Simulation summary

compound, functional, remark, Gibbs free energy of reaction at 500 K and 1 bar [kJ mol⁻¹], Gibbs free energy of reaction at 700 K and 1 bar [kJ mol⁻¹]
gas-phase reaction Pt(PF3)4 → Pt(PF3)3 + PF3, ωB97M-V//PBE0-D3(BJ), not checked against measurements, 10, -33
gas-phase reaction CoCl2(PH3) → CoCl2 + PH3, ωB97M-V//PBE0-D3(BJ), this method missed its lab check, -2, -27